First-principles data

We ran r²SCAN on a neutral Rh vacancy in CaRh3Ga2 in P6/mmm (36-atom cell, from the pure elements) and found that its formation energy is 1.4 eV.

We ran HSE on the neutral V_Ni defect in SrNi₂Al₉ intermetallic in P6/mmm, no. 191 (24-atom cell, from the pure elements) (remark: doubtful: it includes the strain energy of another functional's geometry) and found that its formation energy is 2.2 eV.

When the neutral V_Ag defect in Heusler ScAg₂In (64-atom cell, from the pure elements) is calculated with PET-OMAD-S (machine-learned potential), the formation energy is 0.7 eV.

We ran r²SCAN on a neutral Co vacancy in Mo6CoPt in P4/mmm (32-atom cell, from the pure elements) and found that its formation energy is 1.6 eV.

When the neutral Ru_Li defect (8-fold site) in lithium ruthenium hydride Li₄RuH₆ in R3̄c, no. 167 (44-atom cell, from the pure elements) is calculated with GGA-PBEsol, the formation energy is 3.8 eV.

When a neutral W-on-Cr antisite in WCr4Al in F-43m (24-atom cell, from the pure elements) is calculated with GGA-PBEsol, the formation energy is 0.9 eV.

When a neutral Sb-on-Bi antisite in Li2BiSbTe4 in P2/m (32-atom cell, from the pure elements) is calculated with GGA-PBEsol, the formation energy is 0.3 eV.

When the neutral Mg_Cd defect (site 3 of 4) in MgCd₂SeTe₂ in Cm, no. 8 (36-atom cell, from the pure elements) is calculated with LDA (remark: doubtful: it includes the strain energy of another functional's geometry), the formation energy is -1.3 eV.

We ran rev-vdW-DF2 on the neutral V_S defect (site 1 of 7) in ordered MoS₁.₇₅Te₀.₂₅ in P3m1, no. 156 (36-atom cell, from the pure elements) (remark: doubtful: it includes the strain energy of another functional's geometry) and found that its formation energy is 3.3 eV.

We ran MACE-MPA-0 (machine-learned potential) on a neutral Ca-on-Ru antisite in CaLa2RuO6 in P21/c (40-atom cell, from the pure elements) and found that its formation energy is -3.5 eV.

We ran r²SCAN+SOC on the neutral Teᵢ defect in hafnium platinum palladium telluride HfPtPd₂Te₈ in P3m1, no. 156 (36-atom cell, from the pure elements) (remark: doubtful: it includes the strain energy of another functional's geometry) and found that its formation energy is 1.1 eV.

We ran r²SCAN+D3(BJ) on a neutral Sn vacancy (site 1 of 2) in Zr2Sn3S10 in P-3m1 (45-atom cell, from the pure elements) and found that its formation energy is 3.6 eV.